When randomly distributed Mg_Al substitutional defects in scandium trialuminide (Pm-3m, #221) (concentration 16% on the aluminum sublattice, 12.0 per 100 sites overall) is calculated with r²SCAN on PBEsol geometries, the N(E_F) is 0.33 states/(eV atom).

We ran CCSD(T)//ωB97X-D3(BJ) on the gas-phase ion-pair formation e⁻ + SnCl3(OEt) → SnCl2(OEt)⁺ + Cl⁻ + e⁻ (remark: not checked against measurements) and found that its 0 K thermochemical limit for the reaction is 8.27 eV.

We ran RPBE on a dangling bond of Ge3≡Ge• type near the Ge(001)/GeO2 interface (0.9 Å into the Ge from interface 1, total charge 0, reaction: Ge• + H2O → Ge-OH + H) (remark: one path at one site in one model; the bonds that change differ from those named; the released atom ends up bonded, not free; may include a change elsewhere in the stack; not checked against measurements) and found that its reverse energy barrier is 0.27 eV.

We ran r²SCAN + a Boltzmann size-effect model on Ni2AuSn4 (R-3m, #166) (monocrystalline with (11-20) top facet, current flow along [1-100], zero surface specularity) (remark: not checked against measurements; its bulk resistivity comes from a calculation that missed its lab check) and found that its electrical resistivity at T = 295 K for a square cross-section interconnect line with 5 nm width is 25.9 μΩ-cm, its electrical resistivity at T = 295 K for a square cross-section interconnect line with 10 nm width is 17.1 μΩ-cm and its electrical resistivity at T = 295 K for a square cross-section interconnect line with 20 nm width is 12.5 μΩ-cm.

When a Zn atom (bonded to 4 O at 1.95 to 2.11 Å) in amorphous In-Ga-Zn oxide (In:Ga:Zn = 1:2:1) (defect-free, quenched sample 6) is calculated with HSE06 on r²SCAN geometries (remark: such values missed their lab check; a learned potential made the glass), the ⁶⁷Zn NQCC (C_Q) is 26.1 MHz.

We ran rev-vdW-DF2 on Al(CH3)2Cl* dissociation to Al(CH3)Cl* and CH3* on Al–Ir-terminated IrAl(110) with an adlayer of 3.9 Al atoms nm⁻² (cell cross-section 1.02 nm^2) (remark: this method missed its lab check on clean surfaces' barriers; it may split as it lands; the saddle is mainly another motion than the bond's breaking; further bonds break past the saddle) and found that its intrinsic activation energy of the surface step, from the adsorbed reactant is 0.58 eV.

We ran BEEF-vdW on rev-vdW-DF2 geometries on an ordered monolayer of the alcohol C10H5F17O (R-OH → RO* + ½ H2, R = 1H,1H,2H,2H-perfluorodecyl) on adsorbate-free Rh(111) surface (coverage 3.22 molecules nm⁻², 2 per surface cell) (remark: this kind of calculation missed its lab check; such changes were mostly too negative) and found that its work function change upon coating is 0.07 eV.

When O_i in rhenium (P63/mmc, #194) (P_H2O = P_H2 = 1 bar, solid solution only, compounds not considered) is calculated with RPBE on rescaled r²SCAN geometries (remark: the same calculation in r2SCAN missed its lab check on heats of solution), the log₁₀ c_eq (dissolved O atoms per host atom, T = 100 °C) is -40.0, the log₁₀ c_eq (dissolved O atoms per host atom, T = 400 °C) is -23.2 and the log₁₀ c_eq (dissolved O atoms per host atom, T = 800 °C) is -15.3.

When the reaction H2* → 2 H* on Si-terminated CoSi2(111) precovered with 10.8 H per nm² (cell cross-section 1.12 nm^2) is calculated with r²SCAN+rVV10//rev-vdW-DF2 (remark: the same calculation in rev-vdW-DF2 missed its lab check on clean surfaces' barriers; the clean surface's value is doubtful; it binds differently on the clean surface), the transition-state destabilization relative to the clean surface, both energies referenced to the gas (positive = less stable) is 0.39 eV.

We ran G0W0@ωB97X-D3(BJ)//ωB97X-D3(BJ) on gaseous NiS (name: nickel monosulfide) (remark: not checked against measurements) and found that its BE of occupied level 7 (levels counted from the highest, degeneracies grouped) is 10.2 eV, its BE of occupied level 8 (levels counted from the highest, degeneracies grouped) is 11.1 eV, its BE of occupied level 9 (levels counted from the highest, degeneracies grouped) is 11.4 eV, its BE of occupied level 10 (levels counted from the highest, degeneracies grouped) is 11.8 eV, its BE of occupied level 11 (levels counted from the highest, degeneracies grouped) is 12.0 eV and its BE of occupied level 12 (levels counted from the highest, degeneracies grouped) is 19.6 eV.

When the reaction SiH3Cl(g) → SiH2Cl* + H* (dissociative adsorption) at neighbouring atoms of two dimers in one row (bare Si and bare Si) on otherwise hydrogen-covered silicon (001)-(2×1) surface (periodic surface cell, 2.36 nm²) is calculated with r²SCAN+rVV10, the transition-state interatomic distance of the Si–Si bond made in the reaction is 3.04 Å, the transition-state interatomic distance of the H–Si bond made in the reaction is 2.35 Å, the transition-state interatomic distance of the Si–H bond broken in the reaction is 1.51 Å and the lower bound on the TS imaginary frequency is 193 cm-1.

We ran RPBE//r²SCAN+rVV10 on the ligand transfer F* + SiCl4 → Cl* + SiFCl3, which hands Cl to a top La atom (originally bonded to 9 F) on LaF3(0001) (1.33 nm^2 surface supercell) (remark: r2SCAN+rVV10 missed its lab check on barriers; other bonds change too) and found that its activation energy from the initial state is 0.68 eV.

We ran DFT (r2SCAN) on Ca diffusion via vacancies in titanium disilicide (Fddd, #70) (Si sublattice, paired with V_Si, lattice parameters a < b < c, rich limits at the elemental references or the onset of spontaneous vacancy formation, other compounds not considered) (remark: this method missed its lab check; diffusion in real samples may be far faster) and found that its activation energy of diffusion with equilibrium vacancies, Ti-rich is 1.99 eV and its activation energy of diffusion with equilibrium vacancies, Si-rich is 2.78 eV.

We ran HSE06 on r²SCAN geometries on an O atom (bonded to 3 Ga at 1.83 to 2.04 Å) (the lower in coupling of 2 such) in amorphous ternary oxide containing indium and gallium in a mole ratio of 1 to 5 (non-defective cell, melt-quench realization 3) (remark: such values missed their lab check; a learned potential made the glass) and found that its ¹⁷O quadrupole coupling constant (C_Q) is 5.71 MHz.

We ran DFT (r2SCAN) on V_As–H_i in zinc-blende aluminium arsenide (charge +2, atom: Al with 1 H at 1.66 Å and 3 As at 2.46 to 2.47 Å, 1.7 Å from the defect) and found that its net Bader charge on Al in the ground state is 2.04 e and its Bader charge difference Δq of Al (defective minus pristine crystal) is 0.05 e.

When Cr_Zr in zirconium disilicide (Cmcm, #63) (chemical-potential range limited by precipitation of the pure elements or by vacancies forming spontaneously, without other compounds as competing phases) is calculated with PBEsol on r²SCAN geometries (remark: not checked against measurements; may not be converged with the cell's size), the defect formation energy of dissolved Cr, Zr-rich chemical potentials, bulk Cr reference is 3.01 eV and the defect formation energy of dissolved Cr, Si-rich chemical potentials, bulk Cr reference is 0.73 eV.

When C_B–Mg_B in h-boron nitride (at the measured lattice, charge -1, spin 1/2, about C1 symmetry, nucleus: Mg with 4 N at 1.88 to 2.23 Å, part of the defect, 2.75 Å from the atom with the most spin) is calculated with r²SCAN on HSE06 geometries (remark: this charge is never the stable one; the isotropic part lacks core polarization), the isotropic hyperfine constant a(²⁵Mg) is -5.89 MHz and the b(²⁵Mg) = (A∥ − a)/2 is -0.62 MHz.

When the aqueous conversion of [La(NH2OH)(OH)(H2O)6]²⁺ (square antiprismatic, singlet, ligand bound by 1 amine N, protonated at O on N) to [La(NH2O)(H2O)7]²⁺ (capped square antiprismatic, singlet, ligand bound by 1 O on N and 1 amine N) (balanced by liquid water; ligand, in any protonation state: hydroxylamine) is calculated with LC-ωPBE-D3(BJ)/SMD//B3LYP-D4 with no outer waters (remark: not checked against measurements), the ΔG°(25 °C) is -0.4 kJ/mol.

We ran HSE06-D3(BJ)//r²SCAN+rVV10 on the reaction N-H* + Al(NMe2)3 → N-Al(NMe2)2* + HNMe2 (first ligand exchange) on β-Si3N4(0001) with NH2 at 6.0 × 10¹⁴ cm⁻² and NH at 6.0 × 10¹⁴ cm⁻² (slab area 1.50 nm² per cell) (remark: not checked against measurements) and found that its E(pre-reaction complex) − E(surface) − E(gas-phase reactant) is -1.46 eV, its ΔE from infinitely separated reactants to infinitely separated products is -0.44 eV, its net energy change from isolated reactants to isolated products at the most favorable site examined is -1.16 eV, its reaction energy ΔE_r before product desorption, referenced to the separated reactants is -1.95 eV and its energy required to desorb the gaseous product is 1.51 eV.

When Cu on Ga's site next to Ga on As's site in zinc-blende GaAs (F-43m) (in its lowest form at each charge) is calculated with hybrid DFT (HSE06), the thermodynamic transition level ε(-1/-2) relative to the valence band maximum at a hydrostatic volumetric strain of -1.5% is 0.643 eV, the thermodynamic transition level ε(-1/-2) relative to the valence band maximum at a hydrostatic volumetric strain of +1.5% is 0.612 eV, the (-1/-2) transition level above the valence band maximum under -2% biaxial (001) in-plane strain, for the lowest-energy orientation is 0.634 eV, the (-1/-2) transition level above the valence band maximum under +2% biaxial (001) in-plane strain, for the lowest-energy orientation is 0.507 eV, the (-1/-2) charge transition level above the VBM at -1% strain under uniaxial stress along [110], most favorable defect orientation is 0.576 eV and the (-1/-2) charge transition level above the VBM at +1% strain under uniaxial stress along [110], most favorable defect orientation is 0.614 eV.

When V_Si–H_i in zinc-blende carborundum (global-minimum configuration found for each charge state) is calculated with DD-r²SCAN (remark: the spin is unsure; not checked against measurements), the lowest principal value of the elastic dipole tensor for q = -1, E_F = E_VBM (positive = expansive) is 3.2 eV, the second-largest principal value of the elastic dipole tensor P_ij at q = -1 with the Fermi level at the valence band edge (positive sign for expansion) is 3.2 eV and the P_max(q = -1, E_F = E_VBM), largest eigenvalue of the elastic dipole tensor (positive = expansion) is 7.1 eV.

We ran PBEsol on HSE06 geometries on Mn_Al in α-aluminium oxide (charge +1, spin 3/2, about C3 symmetry, nucleus: Mn with 6 O at 1.87 to 1.92 Å, part of the defect and with the most spin) and found that its site spin magnetisation (Voronoi-cell integration) is 2.699 electrons.

We ran r²SCAN+rVV10 on an unsupported 8-cation-layer Hf0.5Zr0.5O2 (101) slab cleaved from the centrosymmetric orthorhombic Pbcn phase (indexed with a = 4.9 Å, b = 5.7 Å, c = 5.2 Å, alternating Hf/Zr layers, coverage of 2 H2O per 41 Å² surface cell on each side) (remark: this method missed its lab check; it may have no barrier to the lower form; only metastable) and found that its surface energy γ (mean of both faces, relative to the crystal and free H2O at 0 K) is 0.38 J/m².

We ran HISS on a Si dangling bond (backed by three Si, a centre of the Pb family) near the interface of SiO2/Si0.75Ge0.25(110) strained to Si (0.7 Å into the Si0.75Ge0.25 from interface 2, total charge -1, reaction: Si-H + H in a bond of the channel → bare Si + H2) (remark: one path at one site in one model; the bonds that change differ from those named; a higher saddle may be missing; a lower spin state wasn't relaxed; the same calculation in HSE06 missed its lab check) and found that its forward barrier height is 1.04 eV and its reverse energy barrier is 1.23 eV.

When the gas-phase dissociative ionization e⁻ + GaCl2(hmds) → GaCl2 + hmds⁺ (rearranged) + 2 e⁻ (hmds: bis(trimethylsilyl)amido) is calculated with PBE0-D3(BJ)//ωB97X-D3(BJ) (remark: not checked against measurements), the 0 K thermochemical limit for the reaction is 9.44 eV.

When an O atom (bonded to 4 In; 3.06 Å from the defect) at interstitial H (charge -1; as a hydroxyl; nearest metals In at 2.5 Å, In at 2.6 Å, In at 2.8 Å, In at 2.9 Å and In at 3.3 Å) in amorphous ternary oxide containing indium and zinc in a mole ratio of 1 to 2 is calculated with DFT (r2SCAN) (remark: such values missed their lab check; a learned potential made the glass; metals trap two of the electrons, and in HSE06 such forms are almost never as stable as charge +1; includes a lasting rearrangement of the glass), the ¹⁷O quadrupole coupling constant (C_Q) is -2.49 MHz and the electric field gradient asymmetry parameter is 0.84.

We ran PBEsol on HSE06 geometries on Si_Zr–Si_Zr in monoclinic zirconium oxide (charge -1, spin 1/2, about C1 symmetry, nucleus: Zr with 7 O at 2.08 to 2.46 Å, with the most spin) (remark: hardly checked against measurements for such a metal; this charge is never the stable one; the orbital term is left out, and may be large; the isotropic part lacks core polarization) and found that its ⁹¹Zr anisotropic hyperfine coupling constant b (A∥ = a + 2b) is -8.79 MHz.

We ran r²SCAN-D4//ωB97X-D3(BJ) on gaseous W(GeH3O)(OH)Cl2 (remark: strong spin-orbit coupling is left out) and found that its ΔE(triplet → singlet) is 18.5 kJ/mol.

When Nb in place of one Mo atom 2.4 Å below the Si-terminated hexagonal MoSi2(10-11) surface is calculated with rev-vdW-DF2, the Nb height above the topmost atoms of the clean surface is -2.32 Å, the off-site displacement of Nb is 0.06 Å, the distance between Nb and the closest Si atom is 2.54 Å, the distance between Nb and the closest Mo atom is 3.12 Å, the Bader effective charge of Nb is 0.76 e and the greatest distance moved by a host atom is 0.10 Å.

We ran r²SCAN+rVV10 on rev-vdW-DF2 geometries on an ordered monolayer of the carboxylic acid C7H6O2 (R-COOH → RCOO* + ½ H2, R = phenyl) on pristine ZrN(100) (coverage 4.77 molecules nm⁻², 2 per surface cell) (remark: not checked against measurements) and found that its energy change per molecule on reaction of the gas with the uncoated surface (negative if energy is released) is -3.61 eV and its bare-surface work function Φ_0 is 2.29 eV.

We ran RPBE//rev-vdW-DF2 on Al(CH3)3 adsorbed on Al/Ni-terminated NiAl(110) precovered with 3.0 Me-amd per nm² (1.64 nm² cell, Me-amd: N,N'-dimethylacetamidinate) (remark: the same calculation in rev-vdW-DF2 missed its lab check on clean surfaces) and found that its surface binding energy of the adsorbate, E_b (negative if bound) is 0.32 eV.

We ran ωB97M-V/C-PCM//B3LYP-D4 on the splitting of the germanium–oxygen bond of Ge(OH)3-OSiH3, a cluster mimicking the oxide formed from SiGe, by a water molecule in aqueous solution (no added explicit waters, c(etchant) = 1 mol dm⁻³, adduct-free direct pathway) (remark: this method missed its lab check) and found that its ΔG_RC relative to isolated reactants (T = 25 °C) is 11.4 kJ/mol, its Gibbs free energy of the TS relative to separated reactants, Ge-O formation with Ge-O cleavage and H transfer, at 25 °C is 103.1 kJ/mol and its free energy of the product complex with respect to the isolated reactants at 25 °C is 26.0 kJ/mol.